formula	case	theory	largest ∠Cl–Ta–Cl [°]
gaseous Ta(vinyl)Cl4	name: tetrachloro(vinyl)tantalum	ωB97X-D3(BJ)	173
gaseous Ta(CH2Ph)Cl4	name: (benzyl)tetrachlorotantalum	ωB97X-D3(BJ)	171